Simulation summary

Q: What does harmonic transition-state theory on r²SCAN+rVV10//rev-vdW-DF2 give for the surface step MoO2(CH3)Br* + H* → MoO2Br* + CH4* on the (321) face of molybdenum (remark: the same calculation in rev-vdW-DF2 missed its lab check on barriers; only an estimate, as no saddle converged)?
A: The log10 of the forward rate constant in s⁻¹ at 200 °C, per site at unit coverages is -1.5, the log10 of the forward rate constant in s⁻¹ at 300 °C, per site at unit coverages is 1.0, the log10 of the forward rate constant in s⁻¹ at 400 °C, per site at unit coverages is 2.8 and the 300 °C reverse rate constant per site at unit coverages, log10(k/s⁻¹) is 3.1.

Q: What does harmonic transition-state theory on r²SCAN+rVV10//rev-vdW-DF2 give for the reaction Ru(CO)3* → Ru(CO)2* + CO* on Ru(0001) (remark: the same calculation in rev-vdW-DF2 missed its lab check on barriers; only an estimate, as no saddle converged)?
A: The log10(k_f/s⁻¹) at 200 °C is 10.7, the log10(k_f/s⁻¹) at 300 °C is 11.1, the log10(k_f/s⁻¹) at 400 °C is 11.4 and the 300 °C reverse rate constant per site at unit coverages, log10(k/s⁻¹) is 9.2.